With r2SCAN+rVV10, we obtain for Na₄P₂S₇ (#42) a volume of 22.0 Å³/atom.